trigonal Zn19S18 [No. 156]; r2SCAN; volume: 19.9 Å³ per atom